DFT results

With DFT-r2SCAN, we obtain for FeHf₂Si₂ [C2/m, no. 12] a stiffness coefficient c44 of 116 GPa, a stiffness coefficient c55 of 105 GPa, a stiffness coefficient c66 of 122 GPa, a stiffness coefficient c15 of -10.0 GPa, a stiffness coefficient c25 of 8.9 GPa and a stiffness coefficient c35 of 7.0 GPa.

Calculations on P₄Pa₃ [I4̄3d, no. 220] with DFT-r2SCAN yield a stiffness coefficient c11 of 222 GPa, a stiffness coefficient c12 of 89.5 GPa and a stiffness coefficient c44 of 65.4 GPa.

With DFT-r2SCAN, we obtain for Al₂CaN₄Si [Pmn2₁, no. 31] a stiffness coefficient c11 of 303 GPa, a stiffness coefficient c12 of 158 GPa, a stiffness coefficient c13 of 115 GPa, a stiffness coefficient c22 of 263 GPa, a stiffness coefficient c23 of 76.4 GPa and a stiffness coefficient c33 of 364 GPa.

With DFT-r2SCAN, we obtain for ClNd₃O₈Si₂ [Pnma, no. 62] a stiffness coefficient c11 of 241 GPa, a stiffness coefficient c12 of 66.4 GPa, a stiffness coefficient c13 of 89.4 GPa, a stiffness coefficient c22 of 210 GPa, a stiffness coefficient c23 of 49.0 GPa and a stiffness coefficient c33 of 216 GPa.

Calculations on As₂Co₃O₈ [P2₁/c, no. 14] with r²SCAN+U yield a stiffness coefficient c11 of 197 GPa, a stiffness coefficient c12 of 77.7 GPa, a stiffness coefficient c13 of 83.0 GPa, a stiffness coefficient c22 of 131 GPa, a stiffness coefficient c23 of 76.9 GPa and a stiffness coefficient c33 of 168 GPa.

With DFT-r2SCAN, we obtain for Cu₆MnS₁₀Y₄ [P1̄, no. 2] a stiffness coefficient c24 of 1.8 GPa, a stiffness coefficient c25 of -3.9 GPa, a stiffness coefficient c26 of 1.8 GPa, a stiffness coefficient c34 of 3.1 GPa, a stiffness coefficient c35 of -7.0 GPa and a stiffness coefficient c36 of -3.9 GPa.

With r²SCAN+rVV10, we obtain for BiPd₂Sr [Pmmn, no. 59] a stiffness coefficient c44 of 8.0 GPa, a stiffness coefficient c55 of 16.5 GPa and a stiffness coefficient c66 of 23.9 GPa.

With r²SCAN+U, we obtain for BaCoO₈Se₂ [R3̄, no. 148] a stiffness coefficient c11 of 113 GPa, a stiffness coefficient c12 of 38.1 GPa, a stiffness coefficient c13 of 36.5 GPa, a stiffness coefficient c33 of 61.9 GPa, a stiffness coefficient c44 of 36.3 GPa and a stiffness coefficient c14 of 12.9 GPa.

With DFT-r2SCAN, we obtain for C₃N₃P₂Ti₈ [P3̄m1, no. 164] a stiffness coefficient c11 of 421 GPa, a stiffness coefficient c12 of 123 GPa, a stiffness coefficient c13 of 145 GPa, a stiffness coefficient c33 of 449 GPa, a stiffness coefficient c44 of 194 GPa and a stiffness coefficient c14 of -2.0 GPa.

Calculations on F₆VZn [P1̄, no. 2] with r²SCAN+U yield a stiffness coefficient c24 of 21.5 GPa, a stiffness coefficient c25 of -2.7 GPa, a stiffness coefficient c26 of 3.4 GPa, a stiffness coefficient c34 of 2.0 GPa, a stiffness coefficient c35 of 0.2 GPa and a stiffness coefficient c36 of -1.4 GPa.

Calculations on CaIn₈Mg₂ [C2/m, no. 12] with DFT-r2SCAN yield a stiffness coefficient c11 of 57.0 GPa, a stiffness coefficient c12 of 36.8 GPa, a stiffness coefficient c13 of 32.2 GPa, a stiffness coefficient c22 of 52.2 GPa, a stiffness coefficient c23 of 41.4 GPa and a stiffness coefficient c33 of 58.4 GPa.

With DFT-r2SCAN, we obtain for Ba₈Ge₂In [C2/m, no. 12] a stiffness coefficient c11 of 26.9 GPa, a stiffness coefficient c12 of 11.0 GPa, a stiffness coefficient c13 of 10.3 GPa, a stiffness coefficient c22 of 32.3 GPa, a stiffness coefficient c23 of 10.7 GPa and a stiffness coefficient c33 of 27.0 GPa.

Calculations on CaPd₃Zn₂ [P6/mmm, no. 191] with DFT-r2SCAN yield a stiffness coefficient c11 of 164 GPa, a stiffness coefficient c12 of 66.9 GPa, a stiffness coefficient c13 of 82.1 GPa, a stiffness coefficient c33 of 213 GPa and a stiffness coefficient c44 of 50.0 GPa.

Calculations on BaSrAu2As2 [P-3m1] with r²SCAN+rVV10 yield a stiffness coefficient c11 of 144 GPa, a stiffness coefficient c12 of 55.8 GPa, a stiffness coefficient c13 of 30.1 GPa, a stiffness coefficient c33 of 83.8 GPa, a stiffness coefficient c44 of 32.2 GPa and a stiffness coefficient c14 of 4.6 GPa.

With DFT-r2SCAN, we obtain for AuBa₆Pd₂Pt [R3, no. 146] a stiffness coefficient c15 of 0.9 GPa.

With DFT-r2SCAN, we obtain for Sc5Pd6Zn [Immm] a stiffness coefficient c11 of 181 GPa, a stiffness coefficient c12 of 101 GPa, a stiffness coefficient c13 of 85.9 GPa, a stiffness coefficient c22 of 153 GPa, a stiffness coefficient c23 of 107 GPa and a stiffness coefficient c33 of 178 GPa.

Calculations on Ba2Ca2P2S [I4/mmm] with r²SCAN+rVV10 yield a stiffness coefficient c11 of 112 GPa, a stiffness coefficient c12 of 8.8 GPa, a stiffness coefficient c13 of 12.9 GPa, a stiffness coefficient c33 of 105 GPa, a stiffness coefficient c44 of 5.2 GPa and a stiffness coefficient c66 of 23.1 GPa.

Calculations on In₂Pt₂RuSnY₃ [Amm2, no. 38] with DFT-r2SCAN yield a stiffness coefficient c11 of 130 GPa, a stiffness coefficient c12 of 87.1 GPa, a stiffness coefficient c13 of 88.9 GPa, a stiffness coefficient c22 of 175 GPa, a stiffness coefficient c23 of 87.9 GPa and a stiffness coefficient c33 of 169 GPa.

With r²SCAN+rVV10, we obtain for Bi₄La₅Sn [I4/m, no. 87] a stiffness coefficient c16 of 19.6 GPa.

Calculations on F₆GaInSi [P3m1, no. 156] with DFT-r2SCAN yield a stiffness coefficient c11 of 31.6 GPa, a stiffness coefficient c12 of 25.5 GPa, a stiffness coefficient c13 of 10.7 GPa, a stiffness coefficient c33 of 19.4 GPa, a stiffness coefficient c44 of 8.2 GPa and a stiffness coefficient c14 of 0.9 GPa.

With r²SCAN+rVV10, we obtain for La₄PPdTe₂ [P2/m, no. 10] a stiffness coefficient c11 of 83.7 GPa, a stiffness coefficient c12 of 52.5 GPa, a stiffness coefficient c13 of 49.5 GPa, a stiffness coefficient c22 of 93.2 GPa, a stiffness coefficient c23 of 48.6 GPa and a stiffness coefficient c33 of 93.3 GPa.

With r²SCAN+rVV10, we obtain for HgBeTe2 [Cm] a stiffness coefficient c44 of 28.6 GPa, a stiffness coefficient c55 of 24.4 GPa, a stiffness coefficient c66 of 17.8 GPa, a stiffness coefficient c15 of 1.4 GPa, a stiffness coefficient c25 of 4.9 GPa and a stiffness coefficient c35 of -8.4 GPa.

Calculations on BiCSc₄Sn [Cmcm, no. 63] with DFT-r2SCAN yield a stiffness coefficient c11 of 166 GPa, a stiffness coefficient c12 of 31.9 GPa, a stiffness coefficient c13 of 45.6 GPa, a stiffness coefficient c22 of 174 GPa, a stiffness coefficient c23 of 32.1 GPa and a stiffness coefficient c33 of 165 GPa.

Calculations on LaMoO₆Sr₂ [C2/m, no. 12] with r²SCAN+U yield a stiffness coefficient c46 of -14.3 GPa.

With DFT-r2SCAN, we obtain for Ca₂IrP₂ [C2/m, no. 12] a stiffness coefficient c44 of 44.2 GPa, a stiffness coefficient c55 of 51.1 GPa, a stiffness coefficient c66 of 38.8 GPa, a stiffness coefficient c15 of -20.5 GPa, a stiffness coefficient c25 of -1.2 GPa and a stiffness coefficient c35 of -11.2 GPa.

With DFT-r2SCAN, we obtain for In₅RbS₈ [C2/m, no. 12] a stiffness coefficient c44 of 16.8 GPa, a stiffness coefficient c55 of 14.7 GPa, a stiffness coefficient c66 of 5.8 GPa, a stiffness coefficient c15 of -1.9 GPa, a stiffness coefficient c25 of 2.1 GPa and a stiffness coefficient c35 of 3.0 GPa.

With r²SCAN+U+rVV10, we obtain for C₆H₁₃Cl₂Fe₂NO₁₁ [Cc, no. 9] a stiffness coefficient c46 of 0.4 GPa.

Calculations on La₄PtSe₂Te [P2/m, no. 10] with r²SCAN+rVV10 yield a stiffness coefficient c44 of 43.8 GPa, a stiffness coefficient c55 of 41.9 GPa, a stiffness coefficient c66 of 27.6 GPa, a stiffness coefficient c15 of -13.8 GPa, a stiffness coefficient c25 of 19.0 GPa and a stiffness coefficient c35 of 1.9 GPa.

Calculations on FeCo3Sb12 [R-3] with DFT-r2SCAN yield a stiffness coefficient c11 of 169 GPa, a stiffness coefficient c12 of 44.0 GPa, a stiffness coefficient c13 of 52.2 GPa, a stiffness coefficient c33 of 160 GPa, a stiffness coefficient c44 of 70.2 GPa and a stiffness coefficient c14 of -11.3 GPa.

With r²SCAN+rVV10, we obtain for BiCaPSr₂ [P4/mmm, no. 123] a stiffness coefficient c11 of 94.5 GPa, a stiffness coefficient c12 of 4.6 GPa, a stiffness coefficient c13 of 7.3 GPa, a stiffness coefficient c33 of 98.4 GPa, a stiffness coefficient c44 of 19.5 GPa and a stiffness coefficient c66 of 16.5 GPa.

Calculations on HfVGa [P4/nmm] with DFT-r2SCAN yield a stiffness coefficient c11 of 157 GPa, a stiffness coefficient c12 of 141 GPa, a stiffness coefficient c13 of 84.1 GPa, a stiffness coefficient c33 of 258 GPa, a stiffness coefficient c44 of 92.9 GPa and a stiffness coefficient c66 of 143 GPa.

With r²SCAN+rVV10, we obtain for C₂₀H₁₀F₂N₂O₂ [P1̄, no. 2] a stiffness coefficient c24 of -12.3 GPa, a stiffness coefficient c25 of 5.7 GPa, a stiffness coefficient c26 of -1.8 GPa, a stiffness coefficient c34 of -4.6 GPa, a stiffness coefficient c35 of 3.1 GPa and a stiffness coefficient c36 of -0.2 GPa.